Simulation summary

Task: estimate the HSE06 result for the complex formed by O-site F and O-site Cl in sapphire (Al$_{2}$O$_{3}$) (charge-state-specific ground-state geometry) (remark: its two charges lie on unlike sites or axes; not checked against measurements).
Answer: transition level above the valence band top at a hydrostatic volume change of -1.5% (0/-2) 7.723 eV, transition level above the valence band top at a hydrostatic volume change of +1.5% (0/-2) 7.499 eV, transition level above the valence band top at -2% biaxial strain in the (001) plane (0/-2) 7.808 eV, transition level above the valence band top at +2% biaxial strain in the (001) plane (0/-2) 7.130 eV, transition level above the valence band top at -1% strain under uniaxial stress along [100] in the most favourable orientation (0/-2) 7.615 eV and transition level above the valence band top at +1% strain under uniaxial stress along [100] in the most favourable orientation (0/-2) 7.510 eV